DFT results

With r²SCAN+rVV10, we obtain for Ta substituting for Ti in TiMoSTe3 [P3m1] (1 in 4) a total spin moment per cell of 0.974 μB and a maximum site-projected spin moment of 0.194 μB. With BEEF-vdW, we obtain for a substitutional P impurity at the O site (site 2 of 2) in fergusonite LaNbO$_{4}$ (site fraction 1/16) a total spin moment per cell of 1 μB and a maximum site-projected spin moment of 0.287 μB. With WC, we obtain for a substitutional Hg impurity at the Al site (site 6 of 6) in Al$_{2}$O$_{3}$ [Pm, no. 6] (site fraction 1/12) a total spin moment per cell of 1 μB and a maximum site-projected spin moment of 0.230 μB. With PBEsol, we obtain for a neutral K vacancy in KH [Fm-3m] (32-atom cell) a total spin moment per cell of 0.998 μB and a maximum site-projected spin moment of 0.042 μB.